{"formula": "CaSiCl6", "sg": "Fm-3m", "xc": "TASK", "theoretical electronic band gap [eV]": 4.31}
{"formula": "TiCu2Al", "sg": "P4/mmm", "xc": "PBEsol", "remark": "doubtful", "c12 [GPa]": 105.9}
{"formula": "half-Heusler LiInGe", "sg": "F-43m", "xc": "MACE-MPA-0 (machine-learned potential)", "V/N [Å3/atom]": 21.5}
{"formula": "ZnTiF6", "sg": "P-31c", "xc": "LDA", "theoretical Eg (direct) [eV]": 4.277}
{"formula": "rock-salt ScP", "sg": "Fm-3m", "xc": "r2SCAN", "DOS within ~0.2 eV of EF [states/eV per atom]": 0.104}
{"formula": "B2 TiCo", "sg": "Pm-3m", "xc": "r2SCAN", "V/N [Å3/atom]": 13.3}
{"formula": "PdNi5", "sg": "C2/m", "case": "constrained to the FeNi5 lattice", "xc": "r2SCAN", "theoretical electronic band gap [eV]": 0.00}
{"formula": "Ag3AsO4", "sg": "R3c", "case": "ε = +1% along [11-20], all other strain components zero", "xc": "r2SCAN", "E(ε) − E(0) [meV atom⁻¹]": 0.232, "uniaxial stress σ (positive in tension) [GPa]": 0.881}
{"formula": "Mn2GeBr6", "sg": "C2/m", "xc": "r2SCAN", "net magnetic moment μ [μB/atom]": 1.11}
{"formula": "Pb2SnZr3O9", "sg": "P4/mmm", "case": "constrained to the Pb2SnTi3O9 lattice", "xc": "PBEsol", "remark": "doubtful", "conduction-band effective mass [m_0]": 0.23}
{"formula": "K4NiPdS4", "sg": "C2/m", "xc": "evGW0@PBEsol", "theoretical Eg (direct) [eV]": 2.105}
{"formula": "Y4LaIn3O12", "sg": "P-1", "xc": "G0W0+BSE", "refractive index at λ = 589 nm from the Bethe–Salpeter equation": 2.135}
{"formula": "ZnTa2O6", "sg": "P42/mnm", "case": "+0.5% biaxial strain in the (100) plane", "xc": "r2SCAN", "unit-cell edge length c [angstrom]": 9.255, "ρ [g/cm3]": 8.346, "mean nearest-neighbor separation [angstrom]": 1.999, "minimum first-shell distance around O [angstrom]": 1.982, "longest O bond length in the first coordination shell [angstrom]": 2.138, "perpendicular strain ε⊥ along the (100) normal [%]": -0.613}
{"formula": "YSc2InN", "sg": "P4/mmm", "xc": "LDA", "remark": "doubtful: it includes the strain energy of another functional's geometry", "heat of formation [eV atom⁻¹]": -1.27}
{"formula": "ZrSnS4", "sg": "Imm2", "case": "constrained to the ZrSnSe4 lattice", "xc": "r2SCAN+rVV10", "mean nearest-neighbor separation [angstrom]": 2.422, "first-shell ⟨d⟩ at the S site [angstrom]": 2.612}
{"formula": "Ti2NbCo6Ni3", "sg": "R3m", "xc": "HSE06", "heat of formation [eV atom⁻¹]": 0.08}
{"formula": "Mg4SSeTe2", "sg": "P-4m2", "xc": "HSE06", "theoretical Eg (direct) [eV]": 2.718}
{"formula": "BaAg2Pd", "sg": "Cmcm", "xc": "PET-OMat-S (machine-learned potential)", "heat of formation [eV atom⁻¹]": -0.30}
{"formula": "Mn2Pd3Al", "sg": "P4mm", "case": "spins ferromagnetic", "xc": "WC", "DOS within ~0.4 eV of EF [states/eV per atom]": 0.572, "spin polarization around the Fermi energy [%]": -10.74, "maximum atom-resolved spin moment [Bohr magnetons]": 3.702}
{"formula": "YCuGeS3", "sg": "P2_1/m", "xc": "SG4", "directionally averaged hole effective mass (harmonic mean) [m_0]": 0.971}
{"formula": "C13H6Se12", "sg": "P-1", "xc": "r2SCAN+D3(BJ)", "theoretical electronic band gap [eV]": 0.52}
{"formula": "UAgCu4", "sg": "F-43m", "xc": "PBEsol", "remark": "not the ground state", "DOS within ~0.2 eV of EF [states/eV per atom]": 2.095, "spin polarization around the Fermi energy [%]": 80.00, "maximum atom-resolved spin moment [Bohr magnetons]": 1.444}
{"formula": "Al6Se5S", "sg": "P3m1", "xc": "PBEsol+D3", "theoretical Eg (direct) [eV]": 2.263}
{"formula": "LaRuPbSi", "sg": "P21/m", "xc": "vdW-DF3-opt1", "DOS within ~0.2 eV of EF [states/eV per atom]": 0.429}
{"formula": "Mo5S6", "sg": "P-31c", "xc": "PET-OMat-S (machine-learned potential)", "minimum optical phonon frequency ω_min at the Γ point (imaginary modes negative) [1/cm]": -102.0}
{"formula": "Cr3AgSe8", "sg": "C2/m", "case": "spins alternating (010) planes", "xc": "HSE06", "theoretical electronic band gap [eV]": 0.00}
{"formula": "Eu2O2Se", "sg": "P-3m1", "case": "ε_[11-20] = +3%, uniaxial", "xc": "PET-OMat-S (machine-learned potential)", "V/N [Å3/atom]": 19.5}
{"formula": "Pt3GeS4", "sg": "Pmm2", "case": "constrained to the Ni3GeS4 lattice", "xc": "PBEsol", "DOS within ~0.2 eV of EF [states/eV per atom]": 0.440}
{"formula": "Cd2ZnTe3", "sg": "Immm", "xc": "r2SCAN", "V/N [Å3/atom]": 26.6}
{"formula": "TiFeCoSi", "sg": "P42/mmc", "xc": "PBEsol", "V/N [Å3/atom]": 11.4}
{"formula": "MgAg2TeSe4", "sg": "Imma", "case": "(010) in-plane biaxial strain of +1%", "xc": "TM", "remark": "doubtful: the k-mesh, or the interpolation on it, may be too coarse", "DOS within ~0.4 eV of EF [states/eV per atom]": 0.306}
{"formula": "C18H4Cl4As4S4", "sg": "P-1", "case": "ε_[001] = -1.5%, uniaxial", "xc": "HSE12s+SOC", "theoretical Eg (direct) [eV]": 1.445}